First-principles data

Compound  Space group  Theory  Result
GaMnPd₂  I4/mmm  DFT (r2SCAN)  crystallographic density Dx 9.64 g/cm³; E_hull (compound itself excluded from the hull) 12 meV atom⁻¹; atomization energy per atom 4.16 eV per atom; DOS at EF 0.41 per eV per atom
CuLiS₄Zr₂  P2/m  DFT-PBEsol  crystallographic density Dx 4.83 g/cm³; DOS at EF 0.32 per eV per atom